First-principles data

Task: estimate the r2SCAN result for Pb2HfTiO6 (space group I4mm).
Answer: m_h* (ab plane) 0.47 m_0 and hole effective mass along [001] 1.1 m_0

Q: What does r2SCAN give for cubic GeRuV₆ (space group Pm3̄, #200)?
A: The elastic tensor component C11 is 371 GPa, the elastic tensor component C12 is 140 GPa and the elastic tensor component C44 is 82.5 GPa.

Q: What does r2SCAN+U+rVV10 give for triclinic I₆In₂TiTl (space group P1, #1)?
A: The magnetic moment per atom is 0.10 μB/atom.

Task: estimate the HSE06 result for rhombohedral Ba₃Mn₂O₉Ru (space group R3m, #160).
Answer: theoretical E_g (direct) 1.85 eV

Task: estimate the r2SCAN result for LuNiSn (space group Pnma).
Answer: absorptive part of the interband relative permittivity at 3 eV 12 and absorptive part of the interband relative permittivity at 5 eV 8.8

Task: estimate the r2SCAN result for monoclinic GaNiSc (space group C2/m, #12).
Answer: V_zz(Sc) 1.40 ×10²¹ V/m², η_Q(Sc) 0.87, magnitude of C_Q(Sc) 7.46 MHz, highest ν_NQR(Sc) 1.47 MHz, V_zz(Ni) 4.28 ×10²¹ V/m² and η_Q(Ni) 0.15

Task: estimate the r2SCAN result for hexagonal SrZn₅ (space group P6/mmm, #191) (remark: metallic, and in good metals electrons carry most of the heat).
Answer: Wiedemann–Franz electronic thermal conductivity at 300 K 48 W/mK, K/G 1.77, longitudinal sound velocity 4.26 km s⁻¹, shear sound velocity 2.42 km s⁻¹, mean acoustic wave velocity 2.69 km s⁻¹, Debye temperature 304 K and glass limit of κ_lat 0.73 W/mK

Q: What does r2SCAN give for LaPd2PtGe (space group I4mm)?
A: The average Bader charge of La is 1.66 e, the average Bader charge of Pd is -0.41 e, the average Bader charge of Pt is -1.06 e and the average Bader charge of Ge is 0.21 e.